First-principles data

2H-ZnS was studied in HSE06@PBE, where its calculated band gap equals 3.46 eV. In the lab, it shows a band gap of 3.91 eV (2H, 2 K, gap at Gamma).

Within PBE, GaAlN2 (P3m1) (+1% biaxial strain in the (0001) plane) is found to have a strain normal to the (0001) plane of -0.492 %.

Within PBE, tetragonal TlAlSe2 (I4/mcm, tetragonal) is found to have a calculated smallest direct gap of 0.643 eV.

Within SevenNet-l3i5 (machine-learned potential), Pd2GeSi (Pmn21) is found to have a lowest optical phonon at the zone centre (negative if imaginary) of 62.13 cm⁻¹.